According to AM05, Ca₃SbBr₃ in Pm-3m has a calculated widest band gap in the vicinity of the Fermi level of 1.750 eV and a calculated energy gap between occupied and unoccupied states of 1.750 eV.
At the WC level, F substituting for O in SrRuTeO₆ in P312 (site fraction 1/18) (remark: doubtful) shows a calculated widest band gap in the vicinity of the Fermi level of 0.711 eV.
At the r2SCAN+rVV10 level, a neutral O vacancy (site 3 of 3) in Li2MnSiO4 in Pmn21 (32-atom cell) shows a net spin magnetisation per cell of 20 Bohr magnetons and a maximum site-projected spin moment of 4.234 Bohr magnetons.
At the optB86b-vdW level, a neutral Pt vacancy defect in Ca₂PtPdSn₄ in Amm2 (32-atom host supercell, chemical potentials taken from the elemental phases) (remark: doubtful: it includes the strain energy of another functional's geometry) shows an E_form of 1.93 eV.
According to HSE12s+SOC, the (11-20) TaNbC₂ surface in R3m (d_slab = 4.6 Å) has a density of states within about 0.2 eV of the Fermi energy of 0.398 states/eV per atom.
According to MACE-MPA-0 (machine-learned potential), the (100) LaZr₂Ga₂ surface in I4/mmm (d_slab = 6.4 Å) has a γ_surf of 1.19 J/m2.
According to r2SCAN+SOC, a neutral Ag vacancy defect (4-fold site) in Sr₂Ag₃GaAl₄ in P-4m2 (supercell of 30 atoms) has a density of states within about 0.4 eV of the Fermi energy of 0.430 states/eV per atom.
According to LDA, MgNi2Sb in Fm-3m (remark: doubtful: it includes the strain energy of another functional's geometry) has a ΔH_f of -0.14 eV/atom.